Relaxed structures from a DFT study of a Si vacancy near the interface of Si2N2O on Si(001)

They can include metastable forms and reference structures, such as a clean host or a free molecule. Learned potentials proposed many of the starting structures, and made any amorphous part.

A periodic cell (H8N50O25Si160), relaxed in r2SCAN:
243
Lattice="11.5491 0 0 0 11.5491 0 -0.0578 0.2343 28.0609" pbc="T T T"
N 11.345 0.231 0.145
O 7.373 7.493 0.111
N 3.515 3.348 0.35
Si 6.545 11.486 0.638
Si 9.506 3.905 0.704
Si 5.889 7.666 0.838
Si 1.389 0.35 0.891
Si 5.113 3.71 0.918
Si 1.384 7.801 0.877
Si 9.719 0.107 0.969
Si 10.485 7.825 0.994
Si 2.086 4.034 1.132
Si 5.801 1.819 2.108
Si 9.616 5.881 2.072
Si 5.951 9.668 2.097
Si 1.886 9.828 2.058
Si 5.564 5.742 2.171
Si 9.524 2.07 2.253
Si 9.755 9.692 2.259
Si 1.661 2.107 2.416
Si 1.909 6.003 2.351
Si 7.625 5.841 3.445
Si 3.88 9.781 3.398
Si 3.788 1.943 3.506
Si 7.613 2.009 3.597
Si 11.458 5.804 3.607
Si 7.771 9.647 3.575
Si 0.075 9.772 3.643
Si 3.804 5.953 3.693
Si 11.349 2.071 3.758
Si 3.792 0.073 4.912
Si 7.665 0.058 4.93
Si 3.792 3.915 4.901
Si 7.638 3.966 4.913
Si 7.646 7.733 4.923
Si 3.825 7.915 4.939
Si 11.477 0.105 5.04
Si 11.494 7.789 4.95
Si 11.444 3.979 5.075
Si 1.883 0.106 6.335
Si 5.72 0.094 6.284
Si 1.881 3.939 6.327
Si 5.706 3.97 6.28
Si 1.878 7.814 6.317
Si 5.728 7.833 6.321
Si 9.55 7.781 6.334
Si 9.535 0.078 6.368
Si 9.505 3.971 6.375
Si 5.707 2.041 7.648
Si 1.86 2.03 7.705
Si 9.515 2.024 7.714
Si 1.866 5.872 7.694
Si 5.679 5.88 7.673
Si 9.52 5.878 7.745
Si 1.84 9.733 7.704
Si 9.515 9.712 7.731
Si 5.707 9.755 7.694
Si 3.791 2.058 9.042
Si 7.586 2.033 9.079
Si 11.455 2.035 9.058
Si 3.775 5.863 9.072
Si 7.573 5.853 9.09
Si 11.469 5.882 9.084
Si 11.464 9.739 9.079
Si 3.776 9.756 9.064
Si 7.586 9.755 9.107
Si 11.447 0.127 10.447
Si 3.769 0.163 10.424
Si 3.784 7.809 10.395
Si 7.592 7.794 10.411
Si 7.558 0.144 10.488
Si 3.736 3.941 10.468
Si 7.526 3.92 10.5
Si 11.404 3.944 10.451
Si 11.483 7.825 10.459
Si 9.508 0.143 11.809
Si 1.849 0.231 11.789
Si 9.466 3.942 11.849
Si 1.776 3.971 11.807
Si 5.687 7.738 11.774
Si 9.505 7.836 11.774
Si 1.904 7.86 11.797
Si 5.622 0.146 11.887
Si 5.593 3.84 11.929
Si 1.831 5.917 13.136
Si 9.496 5.931 13.14
Si 5.681 9.673 13.082
Si 1.938 9.854 13.099
Si 5.654 5.827 13.181
Si 9.49 9.765 13.151
Si 9.417 2.008 13.253
Si 1.716 2.107 13.26
Si 5.459 1.955 13.476
Si -0.021 9.864 14.322
Si 3.733 5.748 14.537
Si 7.585 5.853 14.526
Si 11.44 6.046 14.457
Si 3.849 9.668 14.507
Si 7.516 9.708 14.516
Si 11.325 2.11 14.64
Si 7.518 1.922 14.703
Si 3.368 1.972 14.944
Si -0.022 8.059 15.749
Si 3.627 7.71 15.784
Si 7.773 3.955 15.911
Si 11.504 4.195 15.86
Si 7.508 7.791 15.862
Si 11.434 11.588 15.861
Si 7.276 11.497 16.116
Si 3.725 4.006 16.152
Si 4.728 10.347 16.645
Si 2.054 0.505 16.834
Si 9.549 8.217 16.942
Si 5.479 8.043 17.121
Si 5.885 3.699 17.226
Si 9.388 11.144 17.236
Si 9.702 4.427 17.322
Si 1.782 7.834 17.288
Si 1.75 4.611 17.37
N 3.433 11.149 17.441
O 9.482 1.053 18.028
N 1.626 6.219 18.062
N 9.161 9.591 18.076
N 6.18 2.192 18.201
H 10.049 3.353 18.269
N 1.617 0.868 18.451
Si 9.782 6.545 18.486
O 5.244 7.211 18.525
Si 6.344 0.523 18.639
O 1.431 3.602 18.613
N 6.337 4.677 18.638
Si 3.354 0.22 19.145
N 8.28 7.138 19.106
Si 1.699 2.228 19.439
Si 1.754 9.229 19.439
N 5.069 11.186 19.392
Si 8.97 1.49 19.491
Si 6.7 3.241 19.491
Si 5.495 5.907 19.473
Si 8.366 8.83 19.479
Si 1.121 6.44 19.731
N 11.026 6.938 19.688
N 7.635 0.464 19.809
N 3.399 1.951 19.762
O 0.186 9.52 19.841
H 7.911 6.667 19.928
O 6.892 9.355 19.902
N 8.298 3.019 19.982
N 4.112 5.042 19.974
N 2.619 10.543 20.238
N 2.175 7.78 20.309
O 10.186 1.151 20.485
Si 4.124 3.274 20.57
Si 5.574 10.014 20.645
Si 10.917 8.367 20.67
O 5.729 3.022 20.787
N 1.367 5.261 20.877
O 6.287 6.402 20.859
N 9.315 8.803 20.918
N 0.849 2.453 20.991
Si 3.053 5.382 21.254
N 4.795 8.574 21.367
Si 7.557 0.314 21.546
Si 10.893 2.043 21.635
Si 8.473 3.249 21.704
Si 3.147 8.072 21.734
O 10.082 3.468 21.835
Si 1.391 3.839 21.832
N 3.111 3.758 21.838
N 6.074 11.131 21.897
Si 2.465 10.781 21.956
H 7.711 4.407 22.149
Si 5.951 7.44 22.098
O 0.035 8.204 22.142
N 8.753 10.954 22.321
O 3.658 11.72 22.447
N 8.077 1.739 22.474
N 3.14 6.538 22.497
Si 8.744 9.273 22.459
O 1.151 11.459 22.612
N 7.233 8.446 22.721
N 2.607 9.29 22.785
Si 5.124 0.308 23.1
N 10.797 1.357 23.23
N 5.199 2.01 23.34
Si 9.169 0.681 23.403
H 6.09 2.485 23.359
N 0.85 4.216 23.473
N 5.43 6.396 23.486
H 6.879 8.755 23.629
Si 11.156 8.063 23.701
Si 0.887 0.986 23.825
O 7.993 6.051 23.882
N 10.586 6.489 23.922
N 9.787 9.109 23.896
N 2.258 2.054 23.955
Si 3.823 5.951 23.997
Si 3.927 2.585 24.274
N 3.526 4.281 24.416
Si 11.373 5.098 24.44
Si 2.264 9.374 24.459
Si 6.57 5.947 24.622
Si 1.933 3.602 24.663
N 0.972 8.222 24.75
N 5.347 11.345 24.718
Si 9.265 5.941 24.828
H 1.891 10.725 24.757
N 8.54 11.53 24.892
N 9.923 4.35 25.019
H 5.183 10.392 25.02
O 6.569 4.437 25.212
Si 9.238 10.004 25.266
O 0.606 0.624 25.4
N 3.249 6.75 25.423
O 3.514 9.274 25.569
O 6.476 7.063 25.81
N 0.675 5.582 25.906
Si 1.552 7.012 25.854
Si 5.433 0.939 26.006
N 4.161 2.07 25.96
N 6.885 1.921 26.101
O 8.103 9.161 26.084
Si 8.285 0.96 26.345
N 9.828 1.715 26.286
N 1.647 3.238 26.33
O 8.97 6.677 26.253
O 10.433 10.462 26.281
Si 9.795 3.411 26.434
Si 11.015 0.45 26.508
Si 6.894 3.585 26.58
Si 7.739 7.684 26.617
Si 3.587 7.989 26.587
Si 2.972 2.437 27.137
Si 0.813 4.433 27.25
N 8.392 3.848 27.344
N 2.021 7.763 27.351
O 5.488 11.611 27.394
O 5.816 4.2 27.579
N 10.809 3.965 27.695
O 4.748 8.111 27.675
H 10.003 8.223 27.653
O 2.431 1.024 27.798
N 8.159 0.29 27.992

A periodic cell (H8N50O25Si160), relaxed in r2SCAN:
243
Lattice="11.5491 0 0 0 11.5491 0 -0.0578 0.2343 28.0609" pbc="T T T"
O 7.352 7.48 0.1
N 11.325 0.232 0.165
N 3.503 3.33 0.353
Si 9.492 3.913 0.725
Si 6.538 11.488 0.671
Si 1.38 0.334 0.896
Si 5.101 3.7 0.926
Si 5.892 7.631 0.872
Si 1.367 7.769 0.913
Si 9.699 0.104 0.985
Si 10.48 7.813 0.999
Si 2.079 4.024 1.139
Si 1.906 9.815 2.041
Si 5.827 1.82 2.115
Si 9.632 5.875 2.089
Si 5.969 9.652 2.1
Si 5.596 5.713 2.196
Si 9.534 2.07 2.259
Si 9.765 9.685 2.257
Si 1.678 2.092 2.417
Si 1.933 5.984 2.369
Si 3.908 9.775 3.382
Si 3.818 1.936 3.494
Si 7.658 5.829 3.462
Si 7.638 2.012 3.608
Si 11.486 5.791 3.61
Si 7.794 9.638 3.575
Si 0.103 9.766 3.622
Si 3.838 5.945 3.698
Si 11.37 2.062 3.754
Si 3.847 0.064 4.892
Si 7.717 0.052 4.923
Si 3.852 3.902 4.884
Si 7.698 3.962 4.926
Si 7.699 7.728 4.923
Si 0.003 7.788 4.927
Si 3.883 7.917 4.921
Si 11.53 0.094 5.023
Si 11.495 3.968 5.067
Si 1.948 0.096 6.306
Si 5.776 0.087 6.268
Si 1.951 3.922 6.291
Si 5.763 3.967 6.271
Si 1.945 7.815 6.283
Si 5.786 7.832 6.309
Si 9.624 7.786 6.308
Si 9.6 0.073 6.351
Si 9.574 3.973 6.378
Si 5.787 2.035 7.625
Si 1.97 5.863 7.63
Si 1.954 2.02 7.666
Si 9.614 2.018 7.693
Si 5.759 5.88 7.657
Si 9.625 5.899 7.723
Si 1.929 9.727 7.673
Si 9.606 9.706 7.709
Si 5.785 9.753 7.678
Si 0.023 2.027 9.02
Si 7.683 2.035 9.033
Si 3.877 2.053 9.014
Si 0.06 5.875 9.022
Si 3.85 5.865 9.042
Si 7.676 5.88 9.049
Si 0.018 9.731 9.046
Si 3.86 9.754 9.043
Si 7.681 9.756 9.073
Si 0.044 0.121 10.404
Si 7.681 0.148 10.435
Si 3.875 0.161 10.397
Si 0.02 3.948 10.392
Si 3.843 3.945 10.427
Si 7.677 3.941 10.419
Si 0.101 7.801 10.397
Si 3.867 7.805 10.373
Si 7.673 7.81 10.392
Si 9.665 7.755 11.642
Si 9.654 0.134 11.732
Si 1.974 0.228 11.786
Si 5.758 0.171 11.819
Si 5.756 3.9 11.805
Si 9.636 3.916 11.752
Si 1.906 3.967 11.802
Si 5.752 7.77 11.763
Si 2.029 7.902 11.824
Si 9.721 9.681 12.944
Si 9.602 5.875 13.049
Si 5.762 5.835 13.132
Si 1.959 5.93 13.118
Si 5.759 9.726 13.061
Si 9.656 2.007 13.178
Si 2.16 9.911 13.178
Si 1.963 2.1 13.265
Si 5.66 2.052 13.299
Si 7.772 9.532 14.203
Si 0.108 9.828 14.274
Si 11.518 6.005 14.377
Si 7.717 1.943 14.515
Si 3.86 5.832 14.523
Si 7.71 5.761 14.458
Si -0.004 2.109 14.645
Si 4.08 9.927 14.733
Si 3.754 1.894 14.79
Si 7.625 11.357 15.577
Si 7.625 7.72 15.72
Si -0.008 8 15.661
Si 3.815 7.822 15.755
Si 11.347 11.536 15.837
Si 7.818 3.878 15.901
Si 0.001 4.213 15.851
Si 3.789 3.998 16.033
Si 5.718 10.559 16.696
Si 9.572 8.203 16.904
Si 1.857 7.839 17.068
Si 5.686 8.091 17.083
Si 5.86 3.664 17.182
Si 9.303 11.092 17.166
Si 9.732 4.405 17.319
Si 1.817 4.635 17.306
Si 1.406 11.051 17.431
O 9.315 0.989 17.98
N 1.685 6.294 18.031
N 1.823 9.458 17.996
N 9.106 9.57 18.057
N 6.043 2.15 18.192
H 10.093 3.342 18.283
O 1.484 3.499 18.478
Si 9.771 6.557 18.456
O 5.342 7.218 18.469
Si 6.075 0.441 18.597
N 1.847 0.633 18.61
N 6.285 4.642 18.616
N 8.257 7.13 19.076
Si 8.816 1.419 19.45
Si 1.688 2.212 19.419
Si 5.505 5.921 19.439
Si 6.604 3.191 19.457
Si 8.288 8.82 19.471
N 4.813 11.158 19.539
Si 3.284 0.306 19.692
Si 1.107 6.527 19.679
N 11.014 7.021 19.65
Si 1.64 9.418 19.729
N 7.447 0.43 19.785
N 3.334 2.013 19.925
N 8.207 2.971 19.924
H 7.902 6.643 19.895
O 6.799 9.354 19.913
N 4.103 5.093 20.012
O 0.061 9.63 20.048
N 2.105 7.881 20.342
O 10.085 1.133 20.424
Si 4.094 3.366 20.646
N 2.498 10.613 20.612
Si 10.825 8.366 20.731
Si 5.483 9.975 20.71
O 5.679 3.032 20.802
N 1.329 5.286 20.782
O 6.275 6.424 20.846
N 0.768 2.469 20.924
N 9.207 8.752 20.944
Si 2.988 5.428 21.251
N 4.717 8.551 21.416
Si 7.454 0.302 21.523
Si 10.801 2.041 21.569
Si 8.388 3.237 21.637
O 10 3.47 21.754
Si 1.311 3.874 21.786
Si 3.073 8.093 21.815
N 3.029 3.822 21.863
N 5.982 11.118 21.939
H 7.644 4.409 22.08
Si 5.901 7.419 22.104
O -0.03 8.174 22.19
Si 2.405 10.757 22.291
N 8.666 10.952 22.306
N 7.996 1.738 22.433
N 3.04 6.545 22.52
Si 8.661 9.272 22.478
N 7.146 8.457 22.746
O 3.588 11.716 22.728
O 1.048 11.396 22.837
N 2.589 9.233 22.986
Si 5.12 0.309 23.198
N 10.715 1.396 23.189
Si 9.091 0.694 23.375
N 5.145 2.021 23.363
H 6.021 2.525 23.402
N 0.779 4.24 23.432
N 5.366 6.367 23.469
H 6.754 8.806 23.622
Si 11.087 8.069 23.753
Si 0.778 1.065 23.876
O 7.934 6.048 23.861
N 10.519 6.493 23.941
N 9.721 9.125 23.907
N 2.168 2.104 23.951
Si 3.762 5.951 24
Si 3.849 2.582 24.288
N 3.472 4.291 24.431
Si 11.302 5.094 24.424
Si 6.515 5.957 24.614
Si 2.196 9.346 24.646
Si 1.866 3.656 24.668
Si 9.195 5.934 24.824
N 5.409 11.346 24.796
N 0.87 8.214 24.851
H 1.799 10.693 24.935
N 8.502 11.563 24.888
N 9.858 4.346 25.018
H 5.243 10.396 25.102
O 6.539 4.457 25.226
Si 9.188 10.034 25.273
O 0.542 0.693 25.438
N 3.2 6.771 25.412
O 3.457 9.282 25.737
O 6.422 7.103 25.775
N 0.664 5.523 25.869
Si 1.503 6.976 25.879
N 4.112 2.056 25.956
Si 5.41 0.962 26.058
N 6.852 1.949 26.134
O 8.057 9.187 26.095
O 8.905 6.683 26.239
N 9.783 1.734 26.316
N 1.62 3.227 26.337
O 10.387 10.488 26.285
Si 8.248 0.977 26.36
Si 9.751 3.428 26.449
Si 10.963 0.472 26.543
Si 6.867 3.615 26.601
Si 7.687 7.702 26.602
Si 3.548 7.931 26.656
Si 2.938 2.426 27.143
Si 0.791 4.413 27.259
N 8.36 3.877 27.37
N 1.984 7.666 27.393
O 5.447 11.651 27.452
O 5.774 4.234 27.578
H 10.017 8.188 27.647
N 10.78 3.98 27.695
O 4.71 8.014 27.739
O 2.405 1.008 27.789
N 8.139 0.29 28

A periodic cell (H8N50O25Si160, charge +1, net moment 1 μB), relaxed in r2SCAN:
243
Lattice="11.5491 0 0 0 11.5491 0 -0.0578 0.2343 28.0609" pbc="T T T"
O 7.353 7.474 0.103
N 11.324 0.231 0.168
N 3.502 3.327 0.355
Si 9.49 3.912 0.722
Si 6.538 11.485 0.67
Si 1.38 0.332 0.895
Si 5.101 3.698 0.923
Si 5.893 7.628 0.873
Si 1.367 7.768 0.913
Si 9.699 0.102 0.986
Si 10.48 7.812 0.996
Si 2.079 4.023 1.139
Si 1.906 9.812 2.039
Si 5.826 1.818 2.112
Si 9.631 5.875 2.085
Si 5.969 9.649 2.099
Si 5.596 5.709 2.194
Si 9.533 2.069 2.256
Si 9.764 9.682 2.255
Si 1.678 2.09 2.415
Si 1.933 5.982 2.368
Si 3.909 9.772 3.377
Si 3.818 1.933 3.489
Si 7.659 5.826 3.457
Si 7.638 2.009 3.604
Si 11.486 5.788 3.605
Si 7.795 9.634 3.572
Si 0.104 9.763 3.617
Si 11.37 2.059 3.75
Si 3.838 5.942 3.695
Si 7.718 0.049 4.917
Si 3.848 0.061 4.886
Si 3.853 3.899 4.878
Si 7.699 3.96 4.919
Si 7.7 7.724 4.918
Si 0.004 7.784 4.92
Si 3.884 7.915 4.915
Si 11.531 0.091 5.016
Si 11.496 3.965 5.061
Si 1.948 0.093 6.298
Si 5.777 0.084 6.26
Si 9.601 0.07 6.343
Si 1.951 3.92 6.283
Si 5.764 3.965 6.262
Si 1.946 7.812 6.276
Si 5.787 7.829 6.303
Si 9.626 7.782 6.301
Si 9.575 3.97 6.37
Si 5.789 2.033 7.614
Si 1.97 5.859 7.621
Si 5.76 5.877 7.649
Si 1.954 2.017 7.656
Si 9.615 2.015 7.683
Si 9.628 5.895 7.714
Si 1.93 9.724 7.663
Si 9.607 9.703 7.699
Si 5.787 9.75 7.67
Si 0.023 2.024 9.011
Si 7.684 2.031 9.022
Si 3.878 2.05 8.999
Si 0.063 5.873 9.014
Si 3.85 5.863 9.031
Si 7.679 5.881 9.036
Si 0.018 9.726 9.035
Si 3.86 9.748 9.032
Si 7.684 9.751 9.061
Si 0.038 0.116 10.389
Si 7.691 0.144 10.42
Si 3.878 0.159 10.379
Si 0.016 3.944 10.381
Si 3.845 3.939 10.413
Si 7.691 3.941 10.401
Si 0.096 7.798 10.388
Si 3.867 7.801 10.364
Si 7.678 7.808 10.381
Si 9.664 7.754 11.635
Si 9.656 0.129 11.726
Si 5.755 7.768 11.747
Si 1.975 0.207 11.763
Si 5.762 0.151 11.794
Si 5.767 3.927 11.776
Si 9.638 3.919 11.75
Si 1.908 3.975 11.785
Si 2.026 7.891 11.81
Si 9.717 9.678 12.938
Si 9.599 5.879 13.046
Si 5.771 5.843 13.128
Si 1.95 5.927 13.115
Si 5.764 9.717 13.051
Si 9.667 2.005 13.169
Si 1.901 2.079 13.229
Si 5.754 2.057 13.237
Si 2.139 9.898 13.163
Si 7.772 9.533 14.201
Si 0.098 9.822 14.274
Si 11.511 6.006 14.375
Si 7.75 1.948 14.531
Si 7.71 5.771 14.462
Si 3.86 5.854 14.506
Si 3.801 2.185 14.598
Si -0.016 2.106 14.666
Si 4.067 9.894 14.696
Si 7.62 11.357 15.575
Si 7.62 7.732 15.725
Si -0.022 7.997 15.663
Si 3.795 7.826 15.767
Si 11.333 11.526 15.839
Si 7.828 3.89 15.904
Si -0.007 4.218 15.852
Si 3.808 4.067 16.085
Si 5.711 10.589 16.702
Si 9.563 8.201 16.914
Si 1.831 7.84 17.079
Si 5.671 8.1 17.083
Si 5.885 3.672 17.2
Si 9.287 11.091 17.178
Si 9.732 4.407 17.332
Si 1.79 4.645 17.322
Si 1.348 11.032 17.475
O 9.306 0.99 17.982
N 1.671 6.296 18.038
N 1.801 9.448 18.009
N 9.097 9.569 18.061
N 6.047 2.161 18.198
H 10.095 3.333 18.282
O 1.476 3.493 18.474
Si 9.768 6.559 18.47
O 5.338 7.221 18.462
Si 6.072 0.455 18.618
N 1.836 0.633 18.609
N 6.293 4.651 18.625
N 8.251 7.128 19.08
Si 1.68 2.214 19.428
Si 5.502 5.928 19.446
Si 8.816 1.423 19.458
Si 6.61 3.2 19.471
Si 8.281 8.818 19.483
N 4.809 11.161 19.544
Si 3.279 0.304 19.7
Si 1.1 6.527 19.697
N 11.009 7.021 19.659
Si 1.632 9.411 19.749
N 7.445 0.435 19.79
N 3.331 2.014 19.914
N 8.211 2.976 19.931
H 7.897 6.641 19.899
O 6.791 9.357 19.905
N 4.099 5.093 20.007
O 0.052 9.628 20.055
O 10.09 1.132 20.422
N 2.102 7.877 20.351
Si 4.092 3.364 20.647
N 2.49 10.613 20.615
Si 10.817 8.367 20.744
Si 5.481 9.975 20.72
O 5.676 3.033 20.805
N 1.327 5.279 20.785
O 6.272 6.431 20.847
N 0.768 2.466 20.927
N 9.198 8.75 20.951
Si 2.988 5.426 21.254
N 4.714 8.55 21.418
Si 7.455 0.302 21.533
Si 10.801 2.037 21.576
Si 8.393 3.24 21.649
O 10.005 3.469 21.756
Si 1.311 3.87 21.796
Si 3.074 8.091 21.826
N 3.03 3.819 21.861
N 5.983 11.119 21.942
H 7.648 4.413 22.084
Si 5.898 7.419 22.114
O -0.032 8.175 22.196
Si 2.404 10.758 22.298
N 8.669 10.953 22.308
N 8 1.738 22.436
N 3.039 6.54 22.523
Si 8.657 9.273 22.489
O 3.59 11.724 22.71
N 7.14 8.463 22.751
O 1.047 11.396 22.84
N 2.591 9.235 22.991
Si 5.117 0.311 23.201
N 10.715 1.394 23.193
Si 9.093 0.692 23.383
N 5.145 2.023 23.363
H 6.023 2.52 23.429
N 0.778 4.238 23.434
N 5.365 6.366 23.471
H 6.749 8.807 23.63
Si 11.085 8.068 23.761
Si 0.779 1.064 23.883
O 7.932 6.049 23.861
N 10.518 6.492 23.942
N 9.719 9.123 23.912
N 2.168 2.104 23.951
Si 3.763 5.948 24.006
Si 3.849 2.581 24.293
N 3.47 4.29 24.431
Si 11.3 5.092 24.426
Si 6.515 5.954 24.617
Si 1.865 3.656 24.673
Si 2.195 9.347 24.654
Si 9.193 5.933 24.824
N 5.4 11.344 24.796
N 0.87 8.213 24.854
H 1.8 10.695 24.937
N 8.499 11.56 24.89
N 9.857 4.344 25.016
H 5.239 10.393 25.102
O 6.539 4.453 25.224
Si 9.186 10.032 25.28
O 0.543 0.692 25.442
N 3.201 6.771 25.414
O 3.456 9.282 25.743
O 6.421 7.1 25.778
N 0.667 5.518 25.867
Si 1.503 6.973 25.882
N 4.111 2.054 25.958
Si 5.408 0.958 26.062
N 6.849 1.946 26.134
O 8.054 9.185 26.099
O 8.904 6.681 26.239
N 9.782 1.732 26.316
N 1.619 3.223 26.34
O 10.387 10.487 26.287
Si 8.246 0.976 26.362
Si 9.749 3.426 26.448
Si 10.963 0.471 26.546
Si 6.865 3.612 26.601
Si 7.687 7.699 26.605
Si 3.548 7.93 26.659
Si 2.937 2.423 27.146
Si 0.789 4.41 27.261
N 8.359 3.874 27.369
N 1.984 7.662 27.396
O 5.446 11.645 27.452
O 5.772 4.234 27.575
H 10.019 8.185 27.644
N 10.778 3.979 27.694
O 4.711 8.01 27.742
O 2.406 1.004 27.791
N 8.138 0.288 28.001

A periodic cell (H8N50O25Si160, charge +1, net moment 1 μB), relaxed in r2SCAN:
243
Lattice="11.5491 0 0 0 11.5491 0 -0.0578 0.2343 28.0609" pbc="T T T"
O 7.368 7.485 0.111
N 11.344 0.226 0.168
N 3.519 3.32 0.35
Si 9.51 3.914 0.721
Si 6.55 11.48 0.657
Si 1.395 0.331 0.901
Si 5.112 3.695 0.925
Si 5.901 7.638 0.871
Si 1.381 7.77 0.906
Si 9.716 0.103 0.985
Si 10.488 7.814 1.001
Si 2.096 4.016 1.137
Si 5.815 1.809 2.113
Si 9.627 5.877 2.087
Si 5.964 9.654 2.105
Si 1.902 9.809 2.054
Si 5.583 5.716 2.193
Si 9.535 2.068 2.257
Si 9.764 9.683 2.262
Si 1.677 2.091 2.419
Si 1.927 5.979 2.366
Si 3.897 9.769 3.397
Si 3.805 1.933 3.507
Si 7.643 5.826 3.455
Si 7.627 2 3.597
Si 11.477 5.788 3.61
Si 7.787 9.634 3.579
Si 0.094 9.76 3.634
Si 3.823 5.94 3.704
Si 11.365 2.06 3.756
Si 7.692 0.048 4.924
Si 3.818 0.06 4.907
Si 3.816 3.901 4.903
Si 7.662 3.951 4.911
Si 7.672 7.719 4.923
Si 11.526 7.779 4.938
Si 3.853 7.907 4.939
Si 11.505 0.092 5.029
Si 11.469 3.966 5.072
Si 1.911 0.094 6.325
Si 5.749 0.081 6.273
Si 1.907 3.927 6.321
Si 5.734 3.958 6.273
Si 1.907 7.805 6.309
Si 5.759 7.821 6.318
Si 9.589 7.771 6.315
Si 9.569 0.068 6.353
Si 9.53 3.957 6.361
Si 5.747 2.029 7.631
Si 1.896 2.017 7.693
Si 9.563 2.015 7.692
Si 1.9 5.863 7.681
Si 5.719 5.865 7.665
Si 9.559 5.868 7.715
Si 1.876 9.723 7.692
Si 5.747 9.745 7.684
Si 9.556 9.699 7.708
Si 3.833 2.045 9.019
Si 7.638 2.027 9.043
Si 11.498 2.023 9.046
Si 3.816 9.744 9.046
Si 3.811 5.85 9.054
Si 7.629 5.863 9.065
Si 11.497 5.855 9.057
Si 11.499 9.725 9.058
Si 7.638 9.75 9.083
Si 7.634 0.144 10.447
Si 11.485 0.112 10.424
Si 3.822 0.152 10.398
Si 3.801 3.926 10.445
Si 7.637 3.924 10.442
Si 11.486 3.929 10.447
Si 3.811 7.794 10.372
Si 7.62 7.8 10.397
Si 11.479 7.793 10.412
Si 1.893 0.193 11.747
Si 1.893 7.796 11.719
Si 9.56 0.131 11.806
Si 5.707 0.169 11.821
Si 1.864 3.933 11.82
Si 5.719 3.894 11.827
Si 9.552 3.898 11.837
Si 5.71 7.778 11.758
Si 9.525 7.831 11.763
Si 1.875 9.772 12.981
Si 5.733 5.848 13.126
Si 1.898 5.901 13.125
Si 9.561 5.897 13.092
Si 5.674 9.728 13.056
Si 9.461 9.758 13.154
Si 1.835 2.038 13.257
Si 5.705 2.039 13.321
Si 9.574 1.978 13.281
Si 11.512 9.837 14.292
Si 11.486 5.979 14.417
Si 3.759 9.765 14.375
Si 3.845 5.804 14.513
Si 7.654 5.8 14.477
Si 7.465 9.748 14.539
Si 7.664 1.922 14.704
Si 11.489 2.046 14.716
Si 3.728 2.054 14.696
Si 3.709 7.838 15.713
Si -0.011 7.993 15.658
Si 7.658 7.768 15.79
Si 7.845 3.949 15.93
Si 0.02 4.178 15.881
Si 3.644 11.544 15.859
Si 11.409 11.49 15.931
Si 3.816 4.028 16.112
Si 7.364 11.519 16.143
Si 5.623 7.632 16.965
Si 9.625 8.212 16.956
Si 1.828 7.844 17.108
Si 5.933 3.68 17.222
Si 9.397 11.13 17.21
Si 1.776 11.094 17.257
Si 9.771 4.429 17.354
Si 1.821 4.617 17.36
O 9.523 1.03 18.028
N 1.705 6.283 18.043
N 1.908 9.433 17.97
N 9.189 9.576 18.078
N 6.131 2.168 18.185
H 10.106 3.358 18.309
O 5.279 7.059 18.428
Si 6.338 0.453 18.458
O 1.56 3.464 18.516
Si 9.826 6.566 18.501
N 1.963 0.63 18.595
N 6.369 4.627 18.658
N 8.306 7.133 19.105
N 4.986 11.117 19.229
Si 1.778 2.155 19.449
Si 8.952 1.43 19.478
Si 6.691 3.166 19.486
Si 5.549 5.84 19.51
Si 8.365 8.829 19.482
Si 3.45 0.304 19.557
N 7.581 0.427 19.747
Si 1.159 6.542 19.707
N 11.078 7.07 19.658
Si 1.752 9.445 19.686
N 8.298 2.968 19.945
H 7.955 6.658 19.933
O 6.861 9.338 19.865
N 3.441 1.978 19.96
N 4.151 5.037 20.037
O 0.193 9.688 20.094
N 2.168 7.887 20.322
O 10.167 1.097 20.486
Si 5.524 9.986 20.595
N 2.735 10.596 20.553
Si 4.164 3.326 20.699
Si 10.917 8.429 20.738
O 5.764 3.021 20.826
N 1.376 5.281 20.787
N 0.84 2.45 20.942
O 6.323 6.423 20.852
N 9.289 8.802 20.941
Si 3.034 5.408 21.265
N 4.781 8.553 21.356
Si 7.494 0.317 21.494
Si 10.884 2.018 21.609
Si 8.469 3.239 21.661
O 10.082 3.451 21.78
Si 1.355 3.865 21.796
Si 3.137 8.097 21.784
N 5.964 11.18 21.811
N 3.072 3.808 21.883
H 7.74 4.426 22.09
Si 5.941 7.437 22.105
O 0.027 8.18 22.198
Si 2.492 10.776 22.234
N 8.656 10.954 22.323
N 8.039 1.741 22.431
N 3.101 6.551 22.505
Si 8.707 9.279 22.478
N 7.198 8.455 22.737
O 1.117 11.426 22.744
O 3.626 11.731 22.782
N 2.643 9.246 22.938
Si 5.173 0.326 23.162
N 10.759 1.364 23.215
N 5.183 2.039 23.349
Si 9.12 0.688 23.384
H 6.055 2.546 23.418
N 0.818 4.247 23.435
N 5.407 6.384 23.47
H 6.852 8.742 23.654
Si 11.128 8.074 23.754
Si 0.834 1.031 23.87
O 7.969 6.053 23.874
N 9.763 9.136 23.903
N 2.199 2.102 23.955
Si 3.8 5.956 24.003
N 10.552 6.502 23.951
Si 3.879 2.577 24.285
N 3.506 4.293 24.438
Si 11.339 5.099 24.427
Si 6.548 5.96 24.622
Si 2.244 9.351 24.6
Si 1.897 3.653 24.672
N 5.504 11.352 24.749
Si 9.231 5.938 24.837
N 0.922 8.22 24.832
H 1.846 10.701 24.864
N 8.54 11.561 24.897
N 9.896 4.348 25.02
H 5.353 10.395 25.043
O 6.559 4.458 25.228
Si 9.221 10.031 25.279
O 0.585 0.655 25.434
N 3.236 6.779 25.412
O 3.492 9.296 25.706
O 6.451 7.101 25.786
N 4.139 2.032 25.948
N 0.7 5.53 25.873
Si 1.539 6.985 25.876
Si 5.452 0.951 26.034
N 6.885 1.949 26.128
O 8.087 9.179 26.09
N 9.821 1.731 26.319
N 1.642 3.219 26.337
O 8.933 6.678 26.255
O 10.416 10.477 26.296
Si 8.281 0.979 26.362
Si 9.784 3.425 26.449
Si 10.998 0.462 26.54
Si 6.893 3.612 26.6
Si 7.716 7.7 26.614
Si 3.576 7.957 26.643
Si 2.962 2.411 27.138
Si 0.817 4.412 27.258
N 8.388 3.873 27.364
N 2.012 7.687 27.388
O 5.482 11.627 27.421
O 5.803 4.223 27.586
N 10.805 3.985 27.7
O 4.735 8.043 27.729
H 10.019 8.197 27.653
O 2.426 0.999 27.798
N 8.158 0.29 28.002
